Formula; Symmetry; Functional; Volume per atom [Å³/atom]
NbLa2LiO6; P2_1/c; HSE06; 12.9